At the HSE06 on r2SCAN geometries level, an In atom (bonded to 6 O at 2.07 to 2.48 Å) in low-density amorphous InGaZnO4 (5.53 g/cm³) (defect-free, quenched sample 8) (remark: such values missed their lab check, which had only other elements; a learned potential made the glass) shows a ¹¹⁵In C_Q of -330 MHz.